First-principles data

crystal	space group	functional	remark	energy of mixing from Pd3Ag2Sn and Pd3Au2Sn in the Cmmm structure [meV/atom]
Pd3AgAuSn	Pm	AM05	doubtful: it includes the strain energy of another functional's geometry	-5.346